[transition-state theory on r²SCAN+rVV10 (no better than guessing on published processes)] disordered RuO2 layer on Ru(0001), with 3.8 OH per nm² (a model of ruthenium's native oxide) versus amorphous SiO2 with 4.1 OH per nm², initial uptake of MoCl5 after the inhibitor bis(dimethylamino)dimethylsilane (100 Pa; a layer with a one-molecule gap in each cell wherever it stays), precursor at 10 Pa (remark: this method missed its lab check on sticking probabilities; first steps on ideal surfaces, not a film's selectivity; one patch of a glass that a learned potential made; the slab has a lower form; this approach missed its lab check on selectivity; uptake on oxidised Ru is rough): log10 of the uptake rate on oxidised Ru over that on SiO2 (250 °C) = 4.9